Calculated properties

tetragonal Nb₄N₃ (space group I4/mmm, tetragonal), interstitial H (Hᵢ) diffusion; r2SCAN+rVV10 on rescaled r2SCAN geometries (remark: not checked against measurements; a lower path may have been missed); diffusion barrier in the (001) plane without zero-point correction: 3.36 eV; diffusion barrier in the (001) plane with r2SCAN zero-point correction: 3.48 eV